Computed values

| Formula | System | Functional | Remark | Result |
|---|---|---|---|---|
| dipolar dissociation (DD) channel e⁻ + HNCO → [NCO]⁻ + H⁺ + e⁻ (gas phase) | parent molecule: isocyanic acid | PBE0-D3(BJ)//ωB97X-D3(BJ) | not checked against measurements | 0 K thermochemical threshold energy 14.88 eV |
| pristine Pt(111) | one impact of a neutral 6.8 eV Xe atom, incident axis tilted 45° from the surface normal, two top-layer Pt atoms 0.70 and 1.57 Å off axis, slab T = 0 K, depth from the top host atom (+ below, − above) | r²SCAN molecular dynamics | one trajectory, not a mean | kinetic energy of the target slab 359.6 fs into the simulation 1.79 eV |